Simulation summary

- cubic copper (space group Fm-3m, no. 225), Ti-B pair (Ti on Cu's site and interstitial B), 108 atoms in the defect-free supercell: RPBE on rescaled r2SCAN geometries (remark: not checked against measurements; the lone B has another site of nearly the same energy; only an order of magnitude, with no vibrational entropy) equilibrium log₁₀[c_pair/(c1 c2)] in dilute solution at 100 °C (c1 and c2 for unpaired atoms, all concentrations per host atom) 4.3, equilibrium log₁₀[c_pair/(c1 c2)] in dilute solution at 400 °C (c1 and c2 for unpaired atoms, all concentrations per host atom) 2.9